When the (10-10) facet of Cu2 Ir1 Mg3 (space group P-3m1, trigonal) (3.8 Å thick film) is calculated with r²SCAN, the vacuum work function is 3.09 eV.